DFT results

MoP(10-10) on NaF(100); r2SCAN+rVV10 (remark: this method failed a lab check: work of separation); W_sep 0.288 J/m2
La₂Zr₂O₇(110) on MoO₃(100); r2SCAN+rVV10; W_sep 0.291 J/m2; shortest nearest-neighbor distance across the interface 2.37 Å; interface dipole barrier -0.989 eV
W(110) on a rock salt-structured MgO(001) substrate; r2SCAN+rVV10 (remark: this method failed a lab check: a work of adhesion's change between two substrates); W_sep 0.890 J/m2; work of adhesion (capped at twice the metal surface energy) 0.893 J/m2; wetting angle 140 degrees
Fm-3m CsF(100) on Pm-3m BaSnO3(100); r2SCAN+rVV10; W_sep 1.69 J/m2; shortest nearest-neighbor distance across the interface 2.12 Å; interface dipole barrier -2.50 eV